First-principles data

Formula	Case	Theory	Remark	Mo 3d5/2 core-electron binding energy (CEBE) from EF on a scale anchored to one measured line [eV]	Mo 3d5/2 chemical shift referenced to the substrate's own Mo 3d5/2 line [eV]	Initial-state term of ΔEB(Mo 3d5/2) relative to the substrate line [eV]	Mo 3d5/2 XPS shift due to final-state effects, measured from the substrate's own peak [eV]
Mo(110), with half a layer of O in threefold hollows (2×1)	surface Mo atom (bonded to H, 2 O and 10 Mo, and to As of the adsorbate; 1.0 Å below the adsorbate-free surface's top heavy atom) beside reacted AsH3 (split into AsH (on Mo) and 2 × H (on Mo)), coverage 0.89 per nm²	r2SCAN ΔSCF on r2SCAN+rVV10 geometries	its lab check passed, but had no case like this; other products may be lower	228.35	0.46	0.56	-0.10